DFT results

Q: What does PBEsol on HSE06 geometries give for the vacancy–fluorine complex (V(O)–F(O)) in theta-Al2O3 (charge 0, spin 1/2, on the O site with 3 Al at a mean 1.83 Å and the O site with 3 Al at a mean 1.79 Å, about C1 symmetry, nucleus: Al with 5 O at 1.88 to 2.04 Å, 2.84 Å from the atom with the most spin)?
A: The quadrupole coupling constant CQ(²⁷Al) is -4.03 MHz and the local spin population from Voronoi analysis is 0.221 electrons.

Q: What does transition-state theory with Eckart tunneling on ωB97M-V//ωB97X-D3(BJ) give for the gas-phase proton-transfer reaction BBr2OH + H2O → BBr(OH)2 + HBr (remark: this method missed its lab check on rates)?
A: The log₁₀ of the second-order rate constant (cm³ molecule⁻¹ s⁻¹) in the infinite-pressure limit at 100 °C is -17.9, the log₁₀ of the second-order rate constant (cm³ molecule⁻¹ s⁻¹) in the infinite-pressure limit at 200 °C is -17.0, the log₁₀ of the second-order rate constant (cm³ molecule⁻¹ s⁻¹) in the infinite-pressure limit at 300 °C is -16.4 and the log₁₀ of the second-order rate constant (cm³ molecule⁻¹ s⁻¹) in the infinite-pressure limit at 400 °C is -15.9.

Q: What does r²SCAN ΔSCF give for the O atom (of those within 4 Å) whose 1s level changes most at an O vacancy holding one H (charge -1; with two electrons trapped on metals) in a-InGaZnO4 obtained at a quenching rate of 3 K ps⁻¹ (remark: not checked against measurements; a learned potential made the glass; without the cell's charged background, about 0.2 eV higher per unit of positive charge; some sites may ionize in a larger cell; some sites include a lasting rearrangement of the glass; most sites are probably less stable than at charge +1)?
A: The O 1s ⟨ΔEb⟩ over the 6 sites with bonds to 1 In, 1 Ga and 1 Zn (zero at the mean O binding energy of the film without defects) is -0.48 eV.

Task: estimate the RPBE result for the phosphorus–nitrogen complex (P(Se)–N(Se)) in 2H-WSe2 (2H polytype, at the measured lattice, charge 0, C1 symmetry, local vibrational mode: the 3rd highest of 7).
Answer: harmonic vibrational frequency 550 cm-1